First-principles data

When m-HfO2 (P21/c) with 1.56% Se on the anion sublattice (unstrained Hf32O63Se supercell) is calculated with DFT (PBEsol), the mean static permittivity (at fixed strain) is 19.2, the lowest principal static permittivity (at fixed strain) is 15.6, the middle principal static permittivity (at fixed strain) is 19.8 and the highest principal static permittivity (at fixed strain) is 22.0.

We ran PBEsol + spin-orbit coupling + Landauer transport on Si at the Σ13 (431)[-111] symmetric tilt grain boundary in bcc W (substituting for W, 3.91 solute atoms per nm²) (remark: the same calculation in r2SCAN missed its lab check on pure metals' clean boundaries; the solute changed the boundary's structure; the functionals differ widely on the added resistance; may not be converged) and found that its specific resistance added to the clean boundary's is 0.030 fΩ m², its specific resistance is 1.57 fΩ m², its mean electron reflection probability is 54.8 % and its Landauer conductance per area is 0.3479 ×10¹⁵ S/m².